DFT results

r2SCAN meta-GGA predicts that an extra Al atom in amorphous La2Hf2O7 (Fermi level at mid-gap) (remark: not checked against measurements; a learned potential made the glass) has a minimum-energy charge state q of 3 e.

HSE06 on r2SCAN geometries gives substitutional Ga on the B site at a perfect screw dislocation in BN [F4̄3m] (Burgers vector 1/2⟨110⟩, line along ⟨110⟩, lowest core structure found, one defect per 10.2 Å of line) (remark: not checked against measurements) a thermodynamically stable defect charge state at the core, midgap Fermi level of 0.00 e, a ground-state charge of the defect in bulk material away from the dislocation, EF at the middle of the band gap of 0.00 e, a charge transition level ε(0/-1) at the dislocation core, relative to the bulk VBM of 4.34 eV and a charge transition level ε(-1/-2) at the dislocation core, relative to the bulk VBM of 4.43 eV.

DD-PBE0 on r2SCAN geometries gives a single In impurity atom in densified SiO₂ glass (Fermi level at mid-gap) (remark: not checked against measurements; the glass is a bond-switching model) a minimum-energy charge state q of 1 e.

PBEsol on r2SCAN geometries predicts that interstitial Al in amorphous GeS₂ (Fermi level at mid-gap) (remark: not checked against measurements; a learned potential made the glass; the cell was lower at charge 0, which isn't counted; the guest binds to a flaw of the glass in some cells) has a minimum-energy charge state q of 1 e.

HSE06 on r2SCAN geometries gives lithium interstitial at the 90° Shockley partial in C [Fd3̄m] (Burgers vector 1/6⟨112⟩, line along ⟨110⟩, glide plane (111), core structure: glide set, with the double-period reconstruction, one defect per 10.1 Å of line) (remark: not checked against measurements) a thermodynamically stable defect charge state at the core, midgap Fermi level of 1 e, a ground-state charge of the defect in bulk material away from the dislocation, EF at the middle of the band gap of 1 e, a charge transition level ε(+1/0) at the dislocation core, relative to the bulk VBM of 3.06 eV, a charge transition level ε(0/-1) at the dislocation core, relative to the bulk VBM of 4.19 eV and a charge transition level ε(-1/-2) at the dislocation core, relative to the bulk VBM of 4.74 eV.

r2SCAN meta-GGA predicts that interstitial Ni in amorphous Al₃O₃N (Fermi level at mid-gap) (remark: not checked against measurements; a learned potential made the glass) has a minimum-energy charge state q of 1 e.

HSE06 on r2SCAN geometries predicts that interstitial O at the perfect screw dislocation in Ge [Fd3̄m] (Burgers vector 1/2⟨110⟩, line along ⟨110⟩, core structure: glide set, reconstructed with a double period, one defect per 16.1 Å of line) (remark: not checked against measurements; an electronic state is unsure) has an equilibrium charge state q at the dislocation core for EF = E_VBM + 48% of Eg of 0.00 e and a stable q (bulk site, EF 48% of the way from VBM to CBM) of 0.00 e.

HSE06 on r2SCAN geometries gives Ir on Si's site at the Lomer edge dislocation in Si [Fd-3m] (Burgers vector 1/2⟨110⟩, line along ⟨110⟩, glide plane (001), core structure: 5/7 ring, one defect per 15.4 Å of line) (remark: not checked against measurements; the crystal between the cell's cores is strongly sheared) a thermodynamically stable defect charge state at the core, midgap Fermi level of -1 e, a ground-state charge of the defect in bulk material away from the dislocation, EF at the middle of the band gap of 1 e, a charge transition level ε(+1/-1) at the dislocation core, relative to the bulk VBM of 0.34 eV, a +1/0 charge-state transition energy in the bulk crystal, away from the dislocation, referenced to the bulk valence band edge of 0.61 eV and a 0/-1 charge-state transition energy in the bulk crystal, away from the dislocation, referenced to the bulk valence band edge of 0.93 eV.

DD-PBE0 on r2SCAN geometries predicts that interstitial Ga in amorphous HfO₂ (Fermi level at mid-gap) (remark: not checked against measurements; a learned potential made the glass) has a minimum-energy charge state q of 3 e.

PBEsol on r2SCAN geometries gives interstitial Zn in amorphous ZrSiO₄ (Fermi level at mid-gap) (remark: not checked against measurements; a learned potential made the glass) a minimum-energy charge state q of 2 e.

HSE06 on r2SCAN geometries predicts that fluorine interstitial at the C-core 30-degree Shockley partial in SiC [F4̄3m] (Burgers vector 1/6⟨112⟩, line along ⟨110⟩, glide plane (111), core structure: glide set, with its core atoms paired along the line, one defect per 12.3 Å of line) (remark: not checked against measurements) has a thermodynamically stable defect charge state at the core, midgap Fermi level of -1 e, a ground-state charge of the defect in bulk material away from the dislocation, EF at the middle of the band gap of 1 e, a charge transition level ε(+1/0) at the dislocation core, relative to the bulk VBM of 0.84 eV, a charge transition level ε(0/-1) at the dislocation core, relative to the bulk VBM of 0.90 eV and a +1/-1 charge-state transition energy in the bulk crystal, away from the dislocation, referenced to the bulk valence band edge of 1.15 eV.